Simulation summary

When triclinic YSbO4 (space group P-1) is calculated with r2SCAN, the calculated density is 6.08 g/cc, the energy relative to the most stable decomposition products is -62 meV per atom and the cohesive energy of the solid is 5.63 eV atom⁻¹. When cubic Co7Pd24As (space group Pm-3m) is calculated with r2SCAN, the E_f is 0.0 eV atom⁻¹. We ran r2SCAN on orthorhombic Hf2Zr2O (space group Cmce) and found that its E_f is -1.2 eV atom⁻¹. We ran r2SCAN on the (310) surface of Zr2TaSi2 (space group P4/mbm) and found that its surface energy per unit area is 2.5 J/m².